Calculated properties

exchange reaction HfH2(CH3O)2(g) + BH3(g) → HfH3(CH3O)(g) + BH2OCH3(g) by collision-limit rate theory on PW6B95-D3(BJ)//ωB97X-D3(BJ) (remark: not checked against measurements; no saddle was found, and the real rate may be far lower; the pair may be trapped as a complex) → log10 of an upper bound on the rate constant in cm³ molecule⁻¹ s⁻¹ (100 °C, high-pressure limit) -16.3, log10 of an upper bound on the rate constant in cm³ molecule⁻¹ s⁻¹ (200 °C, high-pressure limit) -14.7, log10 of an upper bound on the rate constant in cm³ molecule⁻¹ s⁻¹ (300 °C, high-pressure limit) -13.7, log10 of an upper bound on the rate constant in cm³ molecule⁻¹ s⁻¹ (400 °C, high-pressure limit) -13.0